{"formula": "Ga3AlN4(010) surface", "sg": "Cm", "case": "film thickness 6.3 Å", "xc": "LDA", "ionization potential (IP) [eV]": 6.12}